DFT results

* Cd$_2$SSe$_2$Zn [Cmc2$_1$], uniaxial strain ε = -1.2% along [100]: vdW-DF-cx calculated direct band gap 1.013 eV
* Pb$_3$S$_4$Sn [C2/c], [001] axis strained by -1.5%, remaining dimensions unchanged: hybrid DFT (HSE06) calculated direct band gap 0.361 eV, E(ε) − E(0) 1.506 meV/atom, longitudinal stress in uniaxial tension (+) or compression (−) -1.567 GPa
* BaBiCs [P4/nmm], under an applied pressure of 3 GPa: DD-RSH-CAM calculated direct band gap 1.511 eV
* AuS$_3$ScSn [Cmcm]: DFT (r2SCAN) calculated direct band gap 1.331 eV
* C4H9NO4Se [Pc], -0.8% biaxial strain in the (001) plane: HSE06+D3(BJ) calculated direct band gap 5.282 eV, reciprocal of the direction-averaged inverse hole effective mass 2.169 m_0
* SeSn$_2$Te [Pmn2$_1$]: HSEsol calculated direct band gap 1.110 eV
* SeTe$_7$Zn$_8$ [Pmm2], applied [100]–[001] shear of +3.6%: TPSSh calculated direct band gap 1.691 eV, median optical transition energy 5.223 eV
* CdPb$_3$SeTe$_3$ [Cm], under an applied pressure of 6 GPa: TASK calculated direct band gap 1.659 eV
* C$_7$H$_8$O$_2$Te [P$\bar{1}$]: HSEsol calculated direct band gap 2.946 eV
* CsF$_6$MgSc [P312]: hybrid DFT (HSE06) calculated direct band gap 8.950 eV
* Al$_2$Be$_8$CoIr [P$\bar{4}$m2]: hybrid DFT (HSE06) calculated direct band gap 0.886 eV, median optical transition energy 3.679 eV
* SbGa3Se6 [P21/m]: HSE06+D3(BJ) calculated direct band gap 1.531 eV